DFT results

Within r2SCAN+rVV10, Hf0.5Zr0.5O2 (Pca2₁) doped with Sn at 6.25% of the cation sublattice ((111)-oriented film at +2% biaxial strain, single Hf15Zr15Sn2O64 special quasirandom structure, lowest unconstrained polarization-switching path found for 32 formula units) (remark: not checked against measurements) is found to have a ferroelectric switching energy barrier of 39.8 meV per formula unit.

polar orthorhombic (space group No. 29) HfO2 with La on 6.25% of cation sites, compensating V_O on 1.56% and uncompensated V_O on 1.56% of O sites (σ = 0, one Hf30La2O62 SQS supercell, coherent polarization reversal with polar/spacer layer exchange) was studied in DFT-PBEsol (remark: not checked against measurements; an electronic state is unsure), where its ferroelectric switching energy barrier equals 74.6 meV per formula unit and its end-point energy difference of the switching path (final minus initial) at fixed dopant arrangement equals 26.5 meV per formula unit.

O-deficient orthorhombic Pca2_1 HfO2 with uncompensated vacancies on 3.12% of the O sites ((001) film at +2% biaxial strain, Hf32O62 cell, lowest unconstrained path found for polarization reversal in 32 formula units) was studied in HSE06 on r2SCAN+rVV10 geometries (remark: not checked against measurements; the path passes a structure below both polar states; the saddle is unconfirmed; its saddle is one of uniform reversal; a path that begins at a vacancy wasn't tried), where its ferroelectric switching energy barrier equals 24.7 meV per formula unit.

Within DFT (LDA), polar Pca2₁ ZrO2 with cation-site fractions of 6.25% Sc and 3.12% W (stress-free, one Zr29Sc2WO64 SQS, homogeneous ferroelectric reversal, oxygen shifting across the cation planes via the Pbcm phase) (remark: not checked against measurements) is found to have a ferroelectric switching energy barrier of 131.2 meV per formula unit, an end-point energy difference of the switching path (final minus initial) at fixed dopant arrangement of 1.0 meV per formula unit and a spontaneous polarisation along c, taken as half the switched charge of 66.9 μC/cm2.